First-principles data

Ta2SnPtSe8 (P3m1) by r2SCAN (remark: doubtful: it includes the strain energy of another functional's geometry) -> enthalpy of formation -0.63 eV atom⁻¹
SnCu3Ag3Sb (Pmm2), at 8 GPa by PBEsol -> volume 15.4 Å3/atom
cooperite (PtS), +5.4% shear strain between [110] and [001] by MS2 -> calculated direct gap E_g,dir 0.637 eV; vs expt.: unstrained PtS (P42/mmc): band gap = 0.64 eV (thermal gap)
Bi2O2Te (R3m) by PBEsol -> calculated energy band gap 0.18 eV
ZrBa2Te4 (I4/mmm), -0.8% biaxial strain in the (001) plane by PBE (remark: doubtful) -> N(E) within ~0.2 eV of E_F 0.109 states/eV per atom
Heusler Ru2MnSi, +3% biaxial strain in the (001) plane by PBEsol -> volume 12.9 Å3/atom
Pt2CsTe3 (R-3m) by LAK -> hole effective mass (harmonic mean over directions) 0.843 m₀
gamma-P3N5 (Imm2) by LDA -> static relative permittivity 10.4; vs expt.: P3N5 (amorphous): static permittivity = 4.4 (film, 298 K, plasma-deposited, independent of frequency)